First-principles data

1. isolated slab with 8 metal-atom layers built from bulk ferroelectric Pca21 HfO₂ in the (011) orientation, polarization along c, per 37 Å² cell: 4 H₂O on each side, 1 H⁺ removed from the positive side and added to the negative side: r2SCAN+rVV10 (remark: not checked against measurements) mean Bader charge of H2O bound to no cations (at the polarization's negative face) 0.00 e, mean bond length ⟨d⟩ between H₂O and its 1 cation neighbour on the face with negative bound charge 2.35 angstrom, mean Bader charge on H₂O bonded to 1 cation at the negative polar face 0.00 e